Computed values

At the GGA-PBE level, Mn₃NiCu₂Al₆ in #10 (at 4.5 gigapascals) shows a net moment of 0.50 μB/atom.